DFT results

1. uncovered (110) face of molybdenum, surface Mo atom (bonded to 10 Mo, and to N of the adsorbate; 0.2 Å above the adsorbate-free surface's top heavy atom; one of 3 alike) beside intact adsorbed HfCp(NMe2)3, coverage 0.89 × 10¹⁴ cm⁻²: RPBE ΔSCF on r²SCAN+rVV10 geometries (remark: its lab check passed, but had no case like this) core-level Mo 3d5/2 binding energy (from the Fermi level, calibrated to one measured line) 227.84 eV, core-level Mo 3d5/2 binding-energy shift (relative to the substrate's own line) -0.06 eV